## LaIrSbO6 (space group P312), (11-20) surface, 7.9 Å film
GGA-PBEsol results
magnetic moment per atom: 0.11 μ_B/atom

## L12 Pt3V, (311)-oriented surface, 3.5 Å thick layer
r²SCAN results
magnetic moment per atom: 0.51 μ_B/atom

## Ni5Pt (space group P-3m1), (10-10)-oriented surface, 8.9 Å thick layer
HSE results
magnetic moment per atom: 0.80 μ_B/atom

## Al4Cu3Co (space group P4/mmm)
HSE results
magnetic moment per atom: 0.10 μ_B/atom

## Zr4CoAg3 (space group P4/mmm)
r²SCAN results
magnetic moment per atom: 0.17 μ_B/atom

## NiDy2BaO5 (space group Immm)
TM results
magnetic moment per atom: 1.32 μ_B/atom

## Pt3Co (space group I4/mmm), (100)-oriented surface, 7.6 Å thick layer
WC results
magnetic moment per atom: 0.73 μ_B/atom

## CuPt2Co2 (space group Imm2), (110)-oriented surface, 6.4 Å thick layer
GGA-PBEsol results
magnetic moment per atom: 0.88 μ_B/atom

## AlNi4Fe (space group C2/m), (100)-oriented surface, 15.2 Å thick layer
HSE results
magnetic moment per atom: 0.96 μ_B/atom

## Ga4NiCo3Pt4 (space group P-1)
HSE results
magnetic moment per atom: 0.47 μ_B/atom

## PtNi (space group I4_1/amd), (001)-oriented surface, 5.7 Å thick layer
GGA-PBEsol results
magnetic moment per atom: 0.44 μ_B/atom

## CaMnIrGe2 (space group I-4m2), (100) surface, 6.0 Å film
HISS results
magnetic moment per atom: 0.81 μ_B/atom

## ZnMn2O6 (space group P-31m)
GGA-PBEsol results
magnetic moment per atom: 0.44 μ_B/atom

## NiRbBr3 (space group P6_3/mmc), (10-10)-oriented surface, 18.8 Å thick layer
r²SCAN+rVV10 results
remark: not the ground state
magnetic moment per atom: 0.40 μ_B/atom

## MnO2, (001)-oriented film, thickness ~10 Å, S replacing the outermost O atoms
r²SCAN results
magnetic moment per atom: 1.00 μ_B/atom

## Ga2Rh2RuMn (space group Cm)
r²SCAN results
magnetic moment per atom: 0.67 μ_B/atom

## FeSO4 (space group Pmn21), (100) surface, 8.9 Å film
HSE results
remark: not the ground state
magnetic moment per atom: 0.67 μ_B/atom

## SnFe3Ge, (10-11)-oriented film, ≈8-Å-thick layer with the outermost Fe substituted by Co, indices in the ordered crystal's lattice basis
BLYP results
magnetic moment per atom: 1.08 μ_B/atom

## Co4RhTi5 (space group P4/mmm), (101)-oriented surface, 11.5 Å thick layer
GGA-PBEsol results
remark: doubtful
magnetic moment per atom: 0.16 μ_B/atom

## MnKF3, (100)-oriented film, thickness ~9 Å, Cl replacing the outermost F atoms
LDA results
magnetic moment per atom: 1.00 μ_B/atom

## UMn4P2 (space group P42/mnm), (001) surface, 3.6 Å film
GGA-PBEsol results
remark: doubtful
magnetic moment per atom: 0.52 μ_B/atom

## Ni7Co2, (11-20)-oriented film, slab thickness ca. 8 Å, Miller indices {211} in the underlying cubic lattice, Cu substitution at the outermost Ni positions
r²SCAN results
magnetic moment per atom: 0.87 μ_B/atom

## CoFe3Ta2, (10-10)-oriented film, thickness t ≈ 12 Å (ordered-cell indices)
GGA-PBEsol results
magnetic moment per atom: 0.63 μ_B/atom

## Mn2ZrGe2 (space group I4/mmm), (100) surface, 5.6 Å film
GGA-PBEsol results
magnetic moment per atom: 0.89 μ_B/atom

## Co10InRh3Ni2 (space group Pm)
GGA-PBEsol results
magnetic moment per atom: 1.20 μ_B/atom

## Co4RuZr5 (space group P4/mmm), (110)-oriented surface, 9.0 Å thick layer
HSEsol results
magnetic moment per atom: 0.29 μ_B/atom

## CrLiBr4 (space group P2/m), two-dimensional (2D) nanosheet, 3-layer-thick film
HISS results
magnetic moment per atom: 0.50 μ_B/atom

## RuIrSr4O8 (space group Cmmm)
rVV10 results
magnetic moment per atom: 0.19 μ_B/atom

## NiCo5Ir (space group I4mm)
r²SCAN-L results
magnetic moment per atom: 1.32 μ_B/atom

## Sc4Co3Cu (space group P4/mmm)
r²SCAN results
magnetic moment per atom: 0.12 μ_B/atom

## CoRh (space group I4_1/amd), (110)-oriented surface, 10.2 Å thick layer
HSE results
magnetic moment per atom: 1.58 μ_B/atom

## Al4Co5Fe, (110)-oriented film, thickness ~8 Å, Zn replacing the outermost Al atoms
vdW-DF2 results
magnetic moment per atom: 0.53 μ_B/atom